DFT results

HSE06 gives a substitutional Ir impurity at the Ta site (Ir_Ta) in rock-salt TaC (1 in every 16 substituted) a near-Fermi-level density of states (DOS, window half-width ≈ 0.4 eV) of 0.263 states/eV per atom.

HISS predicts that the (010) surface of FeSr2O3 [Immm, orthorhombic] (7.6 Å thick film) has an ionization energy of 3.93 eV.

r²SCAN predicts that a (110) film of Ca2YZn3 (about 8 Å thick) has a calculated bandgap energy of 0.00 eV.

LDA gives a neutral H interstitial (H_i) in YMg5Ca2 [I4/mmm, tetragonal] (32-atom supercell, elemental reference states) (remark: doubtful: it includes the strain energy of another functional's geometry) a defect formation enthalpy ΔHf of -0.38 eV.

r²SCAN+rVV10 predicts that a substitutional Cd impurity at the Ni site (Cd_Ni) in CdI2-type NiO2 (11.1% Cd-doped) has a total spin moment per cell of 2 μB and a highest spin magnetic moment among all atomic sites of 0.309 μB.

HSE12 predicts that Ta substituting for Ir in IrAl3 [P63/mmc] (25% Ta) has a near-Fermi-level density of states (DOS, window half-width ≈ 0.4 eV) of 0.196 states/eV per atom.

HSEsol predicts that neutral P on the Se site (P_Se) in ZrScPSe [R3m, rhombohedral] (simulation box of 52 atoms) has a near-Fermi-level density of states (DOS, window half-width ≈ 0.4 eV) of 0.251 states/eV per atom.

PBEsol predicts that Ag2Au3Sr [P6/mmm, hexagonal] has a near-Fermi-level density of states (DOS, window half-width ≈ 0.4 eV) of 0.385 states/eV per atom.

PBEsol predicts that the (100) surface of Ag3AuLa3 [Imm2, orthorhombic] (5.6 Å thick film) has a near-Fermi-level density of states (DOS, window half-width ≈ 0.2 eV) of 0.832 states/eV per atom.

r²SCAN gives a neutral La monovacancy (V_La) in BiCoLa2Ca [P4/mmm, tetragonal] (simulation box of 30 atoms) a near-Fermi-level density of states (DOS, window half-width ≈ 0.4 eV) of 0.546 states/eV per atom.

HSE06 gives the (100) surface of CdLiCsTe2 [I-4m2, tetragonal] (11.5 Å thick film) a surface energy γ of 0.36 J m-2.

r²SCAN predicts that Zn substituting for Hg in AgHg2InS4 [I-42m] (1 in 8) has a calculated largest energy gap near the Fermi level of 0.388 eV and a calculated energy gap between occupied and unoccupied states of 0.388 eV.

r²SCAN+SOC predicts that a substitutional Si impurity at the P site (Si_P) (site 1 of 5) in ordered In0.375Ga0.625P [Amm2, orthorhombic] (1 in every 16 substituted) (remark: doubtful) has a ΔE_sub of 1.85 eV.

HSE06 predicts that the (10-10) surface of SnCdEu [P6_3mc, hexagonal] (16.9 Å thick film) (remark: doubtful) has a workfunction of 4.47 eV.

vdW-DF-C09 gives IrBi2 [C2/m] a calculated bandgap energy of 0.00 eV. In experiments on IrBi2 (monoclinic, P21/c), the band gap is 0 eV (a metal, no gap).

r²SCAN gives VNb4C5 [C2/m, monoclinic] a unit cell dimension a of 10.39 Å, a lattice parameter b of 3.129 Å, a unit cell dimension c of 7.667 Å, a D_calc of 7.385 g cm⁻³, a mean nearest-neighbour (NN) spacing of 2.171 Å and an interaxial angle β in the conventional cell of 119.5 degrees.